First-principles data

| formula | symmetry | case | theory | remark | result |
|---|---|---|---|---|---|
| triclinic W3MoS4Se4 | P1, #1 | neutral Se vacancy (site 4 of 4), 24-atom simulation cell | PBE+D3(BJ) | - | mean outward displacement of first-shell atoms from the defect site -0.067 Å; greatest distance moved by any host atom 0.109 Å |
| L12 Fe3Ni | Pm-3m, #221 | - | PBEsol | doubtful | cell volume per atom 10.9 A^3/atom |
| YLu2F9 | P-3m1 | neutral Lu vacancy, 36-atom cell, from the pure elements | PBEsol | doubtful | E_f 18.25 eV |
| trigonal Au2Cu(0001) surface | P-3m1, #164 | 6.6 Å thick film | PBEsol | - | nearest-neighbor distance averaged over all atoms 2.647 Å; geometric slab thickness excluding atomic radii 4.170 Å; minimum interatomic distance 2.647 Å |